{"formula": "Zn16Si8O31Se", "sg": "P1, no. 1", "xc": "r2SCANh", "calculated fundamental gap including spin–orbit effects [eV]": 2.97, "mass density [g/cc]": 4.75, "energy relative to competing phases [meV atom⁻¹]": 65}
{"formula": "Mo7SF48", "sg": "Im-3m, no. 229", "xc": "HSE06+D3", "calculated fundamental gap including spin–orbit effects [eV]": 5.96, "mass density [g/cc]": 2.65, "energy relative to competing phases [meV atom⁻¹]": 22}
{"formula": "LuAg4Ir3(SO4)8", "sg": "C2/m, no. 12", "xc": "HSE06 hybrid DFT", "calculated fundamental gap including spin–orbit effects [eV]": 3.55, "mass density [g/cc]": 4.95, "energy relative to competing phases [meV atom⁻¹]": 11}
{"formula": "Ga3Al8BP12", "sg": "P1", "xc": "B3LYP", "calculated fundamental gap including spin–orbit effects [eV]": 2.82, "mass density [g/cc]": 2.77, "energy relative to competing phases [meV atom⁻¹]": 57}
{"formula": "Mg3Zn12GeSe16", "sg": "I-4m2, no. 119", "xc": "r2SCANh", "calculated fundamental gap including spin–orbit effects [eV]": 1.29, "mass density [g/cc]": 4.76, "energy relative to competing phases [meV atom⁻¹]": 49}
{"formula": "Sc15In16SbO48", "sg": "R3, no. 146", "xc": "r2SCANh", "calculated fundamental gap including spin–orbit effects [eV]": 2.67, "mass density [g/cc]": 5.78, "energy relative to competing phases [meV atom⁻¹]": 54}
{"formula": "ScSb24As7S48", "sg": "Cm, no. 8", "xc": "HSE06 hybrid DFT", "calculated fundamental gap including spin–orbit effects [eV]": 1.85}
{"formula": "Ag16ScGa7B8S32", "sg": "I-4, no. 82", "xc": "r2SCANh", "calculated fundamental gap including spin–orbit effects [eV]": 2.80, "mass density [g/cc]": 4.62, "energy relative to competing phases [meV atom⁻¹]": 34}
{"formula": "SrMg8Hg3Zn4S16", "sg": "I-4m2, no. 119", "xc": "r2SCANh", "calculated fundamental gap including spin–orbit effects [eV]": 2.90, "mass density [g/cc]": 3.74, "energy relative to competing phases [meV atom⁻¹]": 65}
{"formula": "Sr15CaY8Ta8O48", "sg": "I-4, no. 82", "xc": "HSE06 hybrid DFT", "calculated fundamental gap including spin–orbit effects [eV]": 5.42}
{"formula": "ordered Sn0.9375Ge0.0625S2", "sg": "R-3m, no. 166", "xc": "r2SCANh", "calculated fundamental gap including spin–orbit effects [eV]": 1.99, "mass density [g/cc]": 4.28, "energy relative to competing phases [meV atom⁻¹]": 18}
{"formula": "Mg8PbGe7As12P4", "sg": "P1, no. 1", "xc": "r2SCANh", "calculated fundamental gap including spin–orbit effects [eV]": 1.62, "mass density [g/cc]": 4.12, "energy relative to competing phases [meV atom⁻¹]": 33}
{"formula": "CaMg15Ge8Si8N32", "sg": "P1, no. 1", "xc": "r2SCANh", "calculated fundamental gap including spin–orbit effects [eV]": 3.79, "mass density [g/cc]": 3.85, "energy relative to competing phases [meV atom⁻¹]": 71}
{"formula": "CaAg16Cd7Si8S32", "sg": "Cm, no. 8", "xc": "r2SCANh", "calculated fundamental gap including spin–orbit effects [eV]": 2.23, "mass density [g/cc]": 4.41, "energy relative to competing phases [meV atom⁻¹]": 7}